DFT results

1. monoclinic tungstia in P2₁/c, no. 14: DFT (PBEsol) calculated direct gap Eg,dir 1.339 eV; vs measured: smallest direct gap 3.5 eV (direct optical gap, photoelectrochemical)
2. MoWSe₃Te, sheet, uniaxially strained by +1.5% along a shortest lattice vector, transverse dimensions unchanged: HSE06@PBE calculated direct gap Eg,dir 1.859 eV
3. rhombohedral GaAlInYO₆ in R3, no. 146: DFT (PBEsol) calculated direct gap Eg,dir 2.915 eV
4. orthorhombic InSc₆N₇ in Immm, no. 71, uniaxial strain ε = -4.5% along [010]: DFT (PBE) (remark: doubtful: the gap is so narrow that the bands may be crossed or inverted) calculated direct gap Eg,dir 0.226 eV